First-principles data

compound & symmetry & system & functional & remark & formation energy E_f [eV] \\
\hline
Ti5NbIr6 & Immm & neutral N interstitial, 24-atom cell, from the pure elements & r2SCAN & - & -1.22 \\
ScIn2N3 & P3m1 & neutral In vacancy (site 2 of 2), 24-atom cell, from the pure elements & LDA & doubtful: it includes the strain energy of another functional's geometry & 6.79 \\
hexagonal SnGe2C & P-6m2 & neutral tin vacancy, 32-site supercell, all Δμ = 0 relative to the elemental phases & GAM & doubtful: it includes the strain energy of another functional's geometry & 2.56 \\
BaTi2AlO6 & Cm & neutral F interstitial, 30-atom cell, from the pure elements & r2SCAN & - & -1.59 \\
orthorhombic ordered In0.625Ga0.375P0.75Sb0.25 & Fmm2 & neutral indium vacancy (next to 4 P), 32-site supercell, all Δμ = 0 relative to the elemental phases & HSE06 & doubtful: it includes the strain energy of another functional's geometry & 4.95 \\
tetragonal AgZn4 & I4/mmm & neutral silver vacancy, in the silver-rich limit, using a cell of 25 atoms & r2SCAN+D3(BJ)-ATM & - & 0.48 \\
orthorhombic Ga5AlP3Sb3 & Pmm2 & neutral phosphorus vacancy (site 2 of 3), 24-site supercell, all Δμ = 0 relative to the elemental phases & HSE06 & doubtful: it includes the strain energy of another functional's geometry & 3.40 \\
monoclinic MgCrP2O7 & C2 & neutral oxygen vacancy (site 4 of 4), 33-site supercell, all Δμ = 0 relative to the elemental phases & r2SCAN & - & 4.54 \\
rhombohedral Al2B2P3Sb & R3m & neutral phosphorus antisite on the aluminum site (3-fold site), 32-site supercell, all Δμ = 0 relative to the elemental phases & SCAN & doubtful: it includes the strain energy of another functional's geometry & 2.77 \\
orthorhombic In2BPAs2 & Imm2 & neutral phosphorus interstitial, 30-site supercell, all Δμ = 0 relative to the elemental phases & PET-MAD-S 1.6 (machine-learned potential) & - & -1.07 \\
tetragonal SrGd2Al2O7 & I4/mmm & neutral gadolinium antisite on the strontium site, 48-site supercell, all Δμ = 0 relative to the elemental phases & SevenNet-0+D3(BJ) (machine-learned potential) & - & -0.34 \\
Au5Cu3 & Cmmm & neutral Cu vacancy (next to 10 Au and 2 Cu), 32-atom cell, Au-rich & r2SCAN+D4 & - & 0.40 \\
C15 ZrCo2 & Fd-3m & neutral Zr vacancy, 24-atom cell, Co-rich & PBEsol & - & 0.94 \\
rhombohedral ordered MgGa0.5Al1.5O4 & R3m & neutral oxygen vacancy (next to 3 Al and 1 Mg), 56-site supercell, all Δμ = 0 relative to the elemental phases & PBEsol & - & 6.65 \\
monoclinic ordered Sn0.25Si0.75O2 & C2 & neutral silicon vacancy (site 1 of 2), 24-site supercell, all Δμ = 0 relative to the elemental phases & r2SCAN & - & 16.62 \\
ScMnPt2 & P4/mmm & neutral Sc vacancy, 32-atom cell, from the pure elements & r2SCAN+rVV10 & - & 3.10 \\
tetragonal PtPd9Bi2 & P4/mmm & neutral bismuth vacancy, 24-site supercell, all Δμ = 0 relative to the elemental phases & SevenNet-0 (machine-learned potential) & - & 2.18 \\
orthorhombic ZnV2O6 (zinc metavanadate) & Amm2 & neutral helium at an interstitial site, 36-site supercell, all Δμ = 0 relative to the elemental phases & optB86b-vdW & doubtful: it includes the strain energy of another functional's geometry & 0.03 \\
monoclinic ZrVO4 & P2/c & neutral zirconium vacancy, 24-site supercell, all Δμ = 0 relative to the elemental phases & vdW-DF-cx & doubtful: it includes the strain energy of another functional's geometry & 7.47 \\
Hf3S5Te & P31m & neutral Te-on-S antisite (site 1 of 2), 27-atom cell, from the pure elements & r2SCAN+D3(BJ)-ATM & - & 1.50 \\
rhombohedral SrLa3Rh8 & R3m & neutral rhodium vacancy (site 1 of 4), 36-site supercell, all Δμ = 0 relative to the elemental phases & r2SCAN+SOC & doubtful: it includes the strain energy of another functional's geometry & 1.74 \\
monoclinic ScAlNb2O8 & Cm & neutral oxygen vacancy (site 8 of 8), 36-site supercell, all Δμ = 0 relative to the elemental phases & r2SCAN+D3(BJ) & doubtful: it includes the strain energy of another functional's geometry & 6.30 \\
orthorhombic ordered Sc3.5Ga1.5N & Cmmm & neutral scandium vacancy (site 1 of 4), 24-site supercell, all Δμ = 0 relative to the elemental phases & r2SCAN+SOC & - & 2.59 \\
tetragonal PdRh2Se4 & I4_1/amd & neutral palladium vacancy, 28-site supercell, all Δμ = 0 relative to the elemental phases & OFR2 & doubtful: it includes the strain energy of another functional's geometry & 0.86 \\
orthorhombic AgSn5 & Fmmm & neutral silver vacancy, in the silver-rich limit, using a cell of 24 atoms & PBEsol & - & 0.21 \\
trigonal Ga3AlNP3 & P3m1 & neutral aluminum antisite on the gallium site (next to 3 N and 1 P), 32-site supercell, all Δμ = 0 relative to the elemental phases & r2SCAN & - & -1.17 \\
Y8ZnP3Te4 & R-3m & neutral Te vacancy (site 1 of 2), 32-atom cell, from the pure elements & r2SCAN & - & 4.50 \\
Sr4GeS5 & I4 & neutral S-on-Ge antisite, 40-atom cell, from the pure elements & HSE06 & - & 2.04 \\
tetragonal CaAuZn2Ge & I4mm & neutral zinc vacancy, 25-site supercell, all Δμ = 0 relative to the elemental phases & PBEsol & - & 1.29 \\
trigonal GeSiC & P-3m1 & neutral carbon vacancy, 24-site supercell, all Δμ = 0 relative to the elemental phases & MACE-MPA-0 (machine-learned potential) & - & 0.83 \\
Zr6Ti12O & R-3m & neutral H interstitial, 38-atom cell, from the pure elements & optB88-vdW & doubtful: it includes the strain energy of another functional's geometry & -0.46 \\
tetragonal Ta2Ru5Co & P4/mmm & neutral cobalt vacancy, 32-site supercell, all Δμ = 0 relative to the elemental phases & MACE-MPA-0 (machine-learned potential) & - & 2.10 \\